First-principles data

* monoclinic CaHg₂Te₃ in Cc, monoclinic, (010) surface plane: the study of adsorption in HSE06+D4 (starting from r2SCAN+rVV10's structures) HSE06-D4 E_ad of S -0.11 eV
* gamma′-Cu₃Al, (001) surface plane: the study of adsorption in HSE06+D4 (starting from r2SCAN's structures) HSE06-D4 E_ad of S -1.56 eV